First-principles data

Q: What does PET-OMat-S+D3(BJ) (machine-learned potential) give for Al8PAs3Sb4 (space group R3m)?
A: The enthalpy of formation is -0.20 eV per atom.

Task: estimate the r2SCAN result for a Sb-for-Ge substitution (SbGe) in FeAlGe (space group I4mm) (1/9 substitution).
Answer: ΔE_sub 1.17 eV

Task: estimate the BEEF-vdW result for Y4SeS2 (space group R-3m) (remark: doubtful: it includes the strain energy of another functional's geometry).
Answer: enthalpy of formation -1.67 eV per atom

Task: estimate the r2SCAN result for ScMnNi3Cu3 (space group R3).
Answer: calculated E_gap 0.00 eV

Task: estimate the r2SCAN result for the neutral In vacancy (VIn) (site 8 of 8) in In8P3As4Sb (space group R3m) (48-atom simulation cell) (remark: doubtful: the moment doesn't fit the electron count, so bands are partly filled on this k-mesh).
Answer: calculated occupied-unoccupied gap 0.000 eV

Q: What does PBEsol+DMFT give for Co3PtAl4 (space group R3)?
A: The long-time d-shell moment in the paramagnet (maximum over sites) is 0.315 μ_B, the maximum instantaneous local moment of a d shell is 1.374 μ_B and the quasi-particle mass in units of the bare band mass is 1.545.

Task: estimate the PBEsol result for the neutral O vacancy (Vac_{O}) (site 5 of 8) in MgV4O8 (space group Pm) (supercell size: 26 atoms, reference: pure elements).
Answer: formation energy E_f 5.45 eV

Task: estimate the optPBE-vdW result for a Fe-for-Si substitution (FeSi) in chalcopyrite zinc silicon diarsenide (space group I-42d) (1/8 substitution).
Answer: net spin magnetic moment per cell 3.999 μ_B and highest spin magnetic moment among all atomic sites 3.012 μ_B